gas-phase proton-transfer reaction Sn(CH3)4 + HI → Sn(CH3)3I + CH4 / ωB97M-V//ωB97X-D3(BJ) (remark: this method missed its lab check on activation energies) / enthalpy barrier at 298 K with respect to the free reactants on the singlet potential energy surface 80.2 kJ mol⁻¹
gas-phase ligand exchange Rh(hfac)(CO)2 + SiH(CH3)3 → RhH(CO)2 + Si(CH3)3(OC(CF3)(CHC(CF3)(O))), hfac: hexafluoroacetylacetonate / PBE0-D3(BJ)//ωB97X-D3(BJ) (remark: not checked against measurements) / enthalpy barrier at 298 K with respect to the free reactants on the singlet potential energy surface 95.7 kJ mol⁻¹
gas-phase proton-transfer reaction GaH2F + H2 → GaH3 + HF / PW6B95-D3(BJ)//ωB97X-D3(BJ) (remark: the same calculation in ωB97M-V missed its lab check on activation energies) / enthalpy barrier at 298 K with respect to the free reactants on the singlet potential energy surface 101.3 kJ mol⁻¹
the gas-phase ligand exchange WH3(O)Cl + SiH4 → WH4(O) + SiH3Cl / PBE0-D3(BJ)//ωB97X-D3(BJ) (remark: not checked against measurements; the saddle lies below the separated products) / enthalpy barrier at 298 K with respect to the free reactants on the singlet potential energy surface 58.3 kJ mol⁻¹